Crystal, Space group, System, Theory, Remark, Result
α-cristobalite SiO2(101) with 4.9 Q³ silanols/nm², -, "C atom (in a molecule with no bond to the surface; bonded to 3 H and C; one of 4 alike) of intact adsorbed Ni(acac)2, surface concentration Γ = 0.61 nm⁻²", r2SCAN on r2SCAN+rVV10 geometries, -, ground-state QTAIM charge of C 0.03 e; q_Bader(C) with the core hole (hole charge included) -1.13 e; Bader electrons gained by the adsorbate upon core-hole creation (overestimates the charge transfer) 0.05; range of initial-state C 1s core-level shifts among like atoms (max − min) 0.06 eV
bixbyite In2O3, Ia-3, "C on O's site next to Ga on In's site, in its lowest form at each charge", HSE06 hybrid DFT, an unsure charge correction; not checked against measurements, pressure coefficient of the energy separation from the VBM up to the (+4/+3) level -11 meV/GPa; linear pressure coefficient of E_CBM − ε(+4/+3) 48 meV/GPa
Cu monomer at an A step (square microfacet) on Zn(0001), -, -, r2SCAN+rVV10, "this method missed its lab check on barriers; the adatom is metastable, as it's lower once it enters or rearranges the surface", "terrace hopping barrier, upper terrace 0.078 eV; Ea for hopping along the step foot 0.375 eV; interlayer hopping barrier Ea, upper step edge → lower terrace 0.003 eV; Ehrlich-Schwoebel (ES) barrier, hopping mechanism, as descent saddle minus terrace saddle -0.040 eV; interlayer diffusion barrier by the exchange (push-out) mechanism, from the upper step edge 0.003 eV; ΔEES for the exchange mechanism, ETS(descent) − ETS(terrace) -0.040 eV"
surface obtained by adsorbing 3.1 HF per nm² on the bare (001) face of anatase TiO2, -, "reaction HF(g) → HF(surface, split or whole), simulation cell with a 1.28 nm² cross-section parallel to the surface", r2SCAN+rVV10, "not checked against measurements; a rebuilt layer, which a real surface needn't reach; the starting surface has a lower form", "coverage-averaged reaction energy, 0 → this coverage -2.26 eV; coverage-averaged reaction energy, 1.6 nm⁻² → this coverage -1.91 eV"
wurtzite aluminum nitride, P6_3mc, "Al-site Be (Be_Al), charge 0, spin 1/2, about C3v symmetry, nucleus: Al with 4 N at 1.88 to 1.91 Å, 3.75 Å from the atom with the most spin, mean of 6 alike", PBEsol on HSE06 geometries, the isotropic part lacks core polarization, a_iso(²⁷Al) -1.37 MHz; ²⁷Al dipolar hyperfine coupling b (A∥ = a_iso + 2b) 0.28 MHz
a-InGaO (In:Ga = 1:5), -, "O atom (bonded to 3 Ga; 3.67 Å from the defect) at interstitial H (charge +1; as a hydroxyl; nearest metals Ga at 2.4 Å, In at 2.6 Å, Ga at 2.7 Å, Ga at 2.9 Å and Ga at 3.0 Å)", r2SCAN meta-GGA, such values missed their lab check; a learned potential made the glass, ¹⁷O quadrupole coupling C_Q (eQV_zz/h) 4.32 MHz; EFG tensor asymmetry 0.44
wurtzite gallium(III) nitride, P6_3mc, "F–F complex (F_N–F_N), charge +1, spin 1/2, about C1 symmetry, nucleus: Ga with 1 F at 1.88 Å, 2 N at 1.92 to 1.93 Å and 1 Ga at 2.51 Å, 3.19 Å from the atom with the most spin", r2SCAN on HSE06 geometries, this charge is never the stable one, ⁶⁹Ga quadrupole coupling constant 47.2 MHz; net spin within the atom's Voronoi cell 0.160 electrons
cubic Y2O3, Ia-3, "Mn on Y's site, charge +1, spin 3/2, on the Y site with 6 O at a mean 2.28 Å, about S6 symmetry, nucleus: Mn with 6 O at 1.99 to 2.00 Å, part of the defect and with the most spin", PBEsol on HSE06 geometries, -, net spin within the atom's Voronoi cell 2.872 electrons
molybdenum monocarbide, P-6m2, Zn diffusing interstitially, r2SCAN meta-GGA, -, "Bader charge on Zn in the most stable configuration 0.18 e; m_Zn, lowest-energy state 0 Bohr magnetons; defect relaxation volume in the ground state 14.9 Å³; shortest Zn–C interatomic distance in the most stable configuration 1.86 angstrom; shortest Zn–Mo interatomic distance in the most stable configuration 2.34 angstrom"
gas-phase ion-pair formation e⁻ + TeCl(NHtBu) → TeCl⁻ + NHtBu⁺ (rearranged) + e⁻, -, -, B2GP-PLYP-D3(BJ)//ωB97X-D3(BJ), not checked against measurements, 0 K thermochemical threshold energy 4.94 eV
β-Ga2O3, C2/m, "Al on Ga's site next to interstitial O, charge 0, at a 6-fold site of Ga and a 3-fold site of O, C1 symmetry", PBEsol at r2SCAN's lattice, -, "bond length r(O–O) in the defect center (80-site supercell, one k point) 1.451 angstrom; mean bond length d_Al–O from the defect Al to its 4 nearest O atoms (80-atom host supercell, 1×1×1 k-mesh) 1.884 angstrom"
ordered Ga0.25Al0.75P, P-43m, "interstitial B (B_i), atomically ordered alloy", r2SCAN with HSE06 band edges, a lower state may be missing, max. stable charge state q 3 e; minimum stable charge q_min -1 e
clean W(110) surface, -, "one impact of a neutral 50 eV Ar atom, incident axis tilted 75° from the surface normal, two top-layer W atoms 1.83 and 1.43 Å off axis, slab T = 0 K, depth from the top host atom (+ below, − above)", r2SCAN molecular dynamics, "one trajectory, not a mean", projectile nearest-neighbour distance after 0.8 fs 4.35 angstrom; projectile nearest-neighbour distance after 5 fs 4.16 angstrom; projectile nearest-neighbour distance after 9.2 fs 4.07 angstrom; projectile nearest-neighbour distance after 13.4 fs 4.09 angstrom; projectile nearest-neighbour distance after 17.6 fs 3.73 angstrom; projectile nearest-neighbour distance after 21.8 fs 3.44 angstrom
the product complex of the gas-phase protolysis Co(EtCp)2 + HCl → Co(EtCp)Cl + EtCpH, -, doublet; EtCpH: 1-ethylcyclopentadiene, ωB97X-D3(BJ), -, distance between the H and C atoms that become bonded in the reaction 1.10 angstrom; MBO(H–C) for the bond formed during the reaction 0.90
beta-silicon nitride, -, "Si-site Tc (Tc_Si), charge 0, spin 1/2, about Cs symmetry, nucleus: Si with 4 N at 1.71 to 1.75 Å, 3.01 Å from the atom with the most spin, mean of 2 alike", PBEsol on HSE06 geometries, -, net spin within the atom's Voronoi cell 0.005 electrons
molybdenum, Im-3m, "interstitial-substitutional H-S pair (S on the Mo site), supercell of 108 sites, d_pair = 2.18 Å, no host neighbors in common, CN(H–Mo) = 3", r2SCAN meta-GGA, not checked against measurements, "E_bind (> 0 attractive, < 0 repulsive) 0.461 eV"